Compound, Space group, Case, observed, Method, Remark, Result
Cr2F3Cl3, -, "2D form, uniaxial ΔL/L0 = +1.6% along the in-plane direction orthogonal to a shortest lattice vector", -, GGA-PBEsol, doubtful, EA 4.80 eV
GaIn2Sb3, "Cm, monoclinic", -, -, MACE-MPA-0 (machine-learned potential), -, E_form -0.13 eV per atom
Sr2RuSnO6, P4/mbm, -, -, GGA-PBE, doubtful, V/N 13.2 Å³/atom
manganese bismuthide, "P63/mmc, hexagonal", +1.2% isotropic strain within the (0001) plane, "unstrained MnBi (low-temperature phase, NiAs type, P63/mmc): band gap = 0 eV (metallic, no gap)", rVV10, -, calculated bandgap 0.00 eV